First-principles data

When a Zn atom (bonded to 5 O at 1.94 to 2.32 Å) in InGaZnO4 (amorphous, quench rate = 3 K/ps) (sample 5, generated by quenching, no defect introduced) is calculated with r2SCAN with semicore states (remark: such values missed their lab check; a learned potential made the glass), the quadrupole coupling C_Q of ⁶⁷Zn is -15.4 MHz.